First-principles data

monoclinic FeO<sub>4</sub>P in No. 14 was studied in r²SCAN+U shifted to the HSE06 gap, where its refractive index in the long-wavelength limit equals 1.57, its ε<sub>∞</sub> equals 2.45, its real part of the complex refractive index at 589 nm equals 1.60, its Δn (long-wavelength limit) equals 0.009, its Δn(589 nm) equals 0.011 and its Abbe number V<sub>d</sub> equals 22. Measurements on FeO4P (phase not stated) find a refractive index of 1.75 (at 589 nm, middle principal value). Within r²SCAN, monoclinic Co<sub>2</sub>Ir<sub>3</sub>Rh<sub>5</sub> in No. 12 is found to have a DOS at E<sub>F</sub> with SOC of 1.11 per eV per atom and an atomization energy per atom with SOC of 5.46 eV atom⁻¹. Within r²SCAN, SrCaPd4In2 in P-6m2 is found to have a ρλ figure of merit along the worst transport axis of 26.2 ×10⁻¹⁶ Ω m². Within r²SCAN, the 155Gd Mössbauer parameters of orthorhombic Cu<sub>2</sub>Gd in No. 74 is found to have a Gd IS (vs. SmPd<sub>3</sub> source) of 0.17 mm/s, an electric quadrupole interaction parameter eQV_zz for gadolinium of -1.21 mm/s, a zz component of the Gd electric-field-gradient tensor in its principal axis system of -2.75 ×10²¹ V/m² and an EFG asymmetry (Gd) of 0.46. Within r²SCAN, orthorhombic FeMgSn<sub>2</sub> in No. 63 is found to have a zz component of the Sn electric-field-gradient tensor in its principal axis system of 13.1 ×10²¹ V/m² and an EFG asymmetry (Sn) of 0.54. Within r²SCAN, monoclinic AuSc<sub>3</sub>Si<sub>3</sub> in No. 12 is found to have an absorption cross section per unit volume of a small sphere in water from 400 to 700 nm of 14 μm²/μm³ and an absorption cross section per unit volume of a small sphere in water from 700 to 1350 nm of 6.8 μm²/μm³. Within r²SCAN, RbCr3S3 in P63/m is found to have a convex hull distance ΔE<sub>hull</sub> of 0.0 meV/atom, a crystal binding energy relative to isolated atoms of 3.86 eV atom⁻¹ and a theoretical density of 3.64 g/cm³. tetragonal Br<sub>2</sub>Ca<sub>3</sub>Cu<sub>2</sub>O<sub>4</sub> in No. 139 was studied in r²SCAN+rVV10, where its B<sub>0</sub> equals 58 GPa. Within r²SCAN+rVV10, rhombohedral HKSe in No. 160 is found to have a mean atomic volume of 24.9 A^3/atom. Within r²SCAN, orthorhombic Ge<sub>2</sub>La<sub>6</sub>Mg in No. 71 is found to have a mean atomic volume of 32.5 A^3/atom. orthorhombic Ir<sub>2</sub>NbW in No. 47 was studied in r²SCAN, where its interband part of Im ε(ω) at a photon energy of 0.5 eV equals 23, its interband part of Im ε(ω) at a photon energy of 0.75 eV equals 14, its interband part of Im ε(ω) at a photon energy of 1 eV equals 12, its interband part of Im ε(ω) at a photon energy of 1.25 eV equals 11, its interband part of Im ε(ω) at a photon energy of 1.5 eV equals 17 and its interband part of Im ε(ω) at a photon energy of 2 eV equals 27. Within r²SCAN+U, tetragonal O<sub>4</sub>ScV<sub>2</sub> in No. 141 is found to have a calculated E<sub>gap</sub> of 0.00 eV. Within r²SCAN, orthorhombic La<sub>2</sub>Pd<sub>5</sub>Zn<sub>5</sub> in No. 47 is found to have a number of electrons in occupied 5d states per La atom of 2.3, a lanthanum 5d band centre (filled states only, Fermi level at zero) of -2.57 eV, a number of electrons in occupied 4f states per La atom of 0.2, a lanthanum 4f band centre (filled states only, Fermi level at zero) of -2.43 eV, a number of electrons in occupied 4d states per Pd atom of 9.4 and a palladium 4d band centre (filled states only, Fermi level at zero) of -3.20 eV. triclinic FeMgO<sub>7</sub>P<sub>2</sub> in No. 2 was studied in r²SCAN+U, where its electron effective mass m<sub>e</sub>* at 11° from the (001) normal equals 6.4 m₀, its effective electron mass at 15° to the b* axis equals 9.3 m₀ and its electron effective mass at 18° from the a axis equals 23 m₀. Pb2HgF6 in Immm was studied in r²SCAN, where its formation enthalpy equals -2.25 eV atom⁻¹. Within r²SCAN, orthorhombic NbPtSi in No. 62 is found to have a B<sub>0</sub> of 231 GPa.